{"formula": "Si•(O₂Si) dangling bond near the Si(001)/SiO2 boundary in interface model 2", "case": "0.9 Å into the amorphous SiO2 from interface 1, total charge -1, reaction: Si-H + H in a bond of the channel → bare Si + H2", "xc": "HSE06", "remark": "one path at one site in one model; the bonds that change differ from those named; an end point may not be fully relaxed; more than one step, with one saddle converged; this method missed its lab check", "energy of the transition state relative to the neutral dangling bond alone, H2 in the gas and an electron at the conduction edge of Si [eV]": 1.27}